Crystal & Symmetry & System & Functional & Remark & Result \\
\hline
moncheite (PtTe$_{2}$) & - & r2SCAN structure & r2SCAN + SOC & without dispersion, so weakly bound layers or chains may lie too far apart & mean Fermi velocity v$_{F}$ 5.91 ×10⁵ m/s \\
vapor-phase elimination of atomic Br from RuBr$_{4}$ to give RuBr$_{3}$ & - & - & CCSD(T)//ωB97X-D3(BJ) & not checked against measurements & bond dissociation energy (BDE) at 0 K 2.03 eV \\
H diffusion toward the bulk at the Ru(10$\bar{1}$0) surface & - & 1.4 H atoms/nm², from its most stable site on the surface to that up to 2.15 Å deep, no tunneling & BEEF-vdW + harmonic transition-state theory on rescaled rev-vdW-DF2 geometries and vibrations & - & log10 of the rate coefficient in 1/s at 200 °C 0.2; log10 of the rate coefficient in 1/s at 300 °C 2.4; log10 of the rate coefficient in 1/s at 400 °C 4.0 \\
bare Cu2O(111) & - & ordered monolayer of the thiol C6H6S (R-SH → RS* + H*, R = phenyl, H* on a surface anion), 3.23 molecules per nm², 1 per cell & rev-vdW-DF2 & this kind of calculation missed its lab check; such tilts were far too large; a non-stoichiometric surface may be more stable; includes a rearrangement of the surface & inclination of the molecular tails to the surface normal 50 degrees \\
amorphous SiO$_{2}$ film surface with an areal OH density of 4.1/nm² & - & reaction O-[C6H15Si]* + HfCp(NMe2)3 → O-Hf(C5H5)(NMe2)2* + [C6H15Si]NMe2 (HfCp(NMe2)3 = (cyclopentadienyl)tris(dimethylamido)hafnium) at a full inhibitor layer of butyl(dimethylamino)dimethylsilane (bound by SiMe2(nBu)(NMe2) + H* → SiC6H15* + C2H7N; 2.1 per nm²), 1.45 nm² cell, gas at 10 Pa & transition-state theory on optB88-vdW//r2SCAN+rVV10 & not checked against measurements; a higher saddle may lie on the way; a spectator ligand has slipped on or left its metal; from a constrained structure, not a true saddle; one patch of a glass that a learned potential made; the separated products may be too high; the slab has a lower form; with estimated vibrations & log10 of the net turnover frequency in s⁻¹ at 150 °C, neglecting competing reactions -30.6; log10 of the net turnover frequency in s⁻¹ at 250 °C, neglecting competing reactions -25.6; log10 of the net turnover frequency in s⁻¹ at 350 °C, neglecting competing reactions -22.2 \\
unsupported 6-cation-layer (001) slab cleaved from ferroelectric o-HfO$_{2}$ (Pca21) & - & polar axis c, with 2 × (O replaced by NH) on each face per 26 Å² cell, faces named by its polarization as cut & r2SCAN on r2SCAN+rVV10 geometries & not checked against measurements; the film left that phase as it relaxed, and what it became depends on the search; sensitive to the arrangement of H & vacuum level offset ΔE$_{vac}$ (positive polar face minus negative polar face) 0.00 eV \\
alpha-Al$_{2}$O$_{3}$ & #167 & H interstitial neighboring Si replacing Al, charge -1, C3 symmetry, local vibrational mode: the highest of 2, mainly a stretch of Si-H & RPBE at r2SCAN's lattice & rough, as the stretch pulls hard on its neighbours & harmonic vibrational frequency 2732 1/cm \\
OH adsorbed on bare bixbyite-structured Y$_{2}$O$_{3}$(111) & - & coverage 0.52 per nm², intact & rev-vdW-DF2//r2SCAN+rVV10 & not checked against measurements & ΔE$_{ads}$ (negative means binding) -2.60 eV \\
O-vacancy defect near the interface of an amorphous HfO$_{2}$ film on amorphous InGaZnO$_{4}$ & - & 1.8 Å into the amorphous HfO2 from interface 2, at a site bonded to 3 Hf & r2SCAN & one site in one model; shallow levels aren't counted; the defect moves or rebonds away from this site; a lower structure may be missing & stable charge state across the a-InGaZnO$_{4}$ band gap 2 e \\
5-layer stack of BN in Ab Ca Ac Ca Ab stacking & - & sites lettered from the bottom, anions in capitals & HSE06-D3(BJ) on r2SCAN+rVV10 geometries & not checked against measurements & potential step (top vacuum minus bottom vacuum) 0.0 mV; perpendicular 2D polarization P$_{⊥}$ (positive from bottom to top) 0.000 pC/m \\
hydrogenated amorphous silicon carbonitride (SiCN:H) with 39% H (modelled as Si36N22C28H54) & - & reaction Si-H + HF → Si-F + H2 of one molecule with one Si-H bond, at one 1.49 Å bond picked as typical, with the attacked Si bonded to 1 H and 3 C, and the leaving H to 1 Si & transition-state theory on r2SCAN+rVV10 & not checked against measurements; the glass is a bond-switching model; may be several orders of magnitude too high; no tunnelling or back reaction & decadic logarithm of the rate coefficient in s⁻¹ for a molecule in the site neighbouring the bond at 25 °C -12.9; log10 per-bond rate (s⁻¹, equilibrated with 1 bar of gas, 25 °C) -13.2 \\
aqueous cleavage of the Si-O bond of Si(CH3)-O at a corner of the cage Si4O6, whose other corners bear H (a cluster model of a low-k organosilicate) by acid hydrolysis with H3O⁺ & - & 3 further explicit waters, etchant at 1 mol/L, direct path with no adduct & ωB97M-V/SMD//B3LYP-D4 & this method missed its lab check; probably too high, as the hydronium must stay beside the bond & G(reactant complex) − G(separated reactants) at 25 °C 36.7 kJ/mol; ΔG(separated reactants → TS, 25 °C) for concerted Si–O bond formation and cleavage with 2 H transfers 78.9 kJ/mol; free energy of the product complex with respect to the isolated reactants at 25 °C -14.0 kJ/mol \\